Crystal & Symmetry & Functional & Remark & Net moment [μB per atom] \\
\hline
U2Fe3Al & P63/mmc & optB86b-vdW & doubtful & 0.24 \\